Computed values

NbV3Ni8 in Immm, no. 71, ε_biax = +0.5% in the (001) plane by GGA-PBEsol (remark: without LO-TO splitting) => top optical phonon 286 cm⁻¹